Computed values

crystal & case & method & remark & adsorbate-induced vacuum level shift relative to the adsorbate-free surface [eV] \\
\hline
hydroxylated α-cristobalite SiO2(101) (single silanols, 4.9 OH/nm²) & adsorbed product of the step O-SbCl2* + Sb(SiMe3)3 → O-SbCl(Sb(SiMe3)2)* + SiMe3Cl (earlier: SbCl3 binds at O-H and loses Cl as HCl), surface concentration Γ = 0.61 nm⁻² & r²SCAN on r²SCAN+rVV10 geometries & the product may have lower forms & -0.59 \\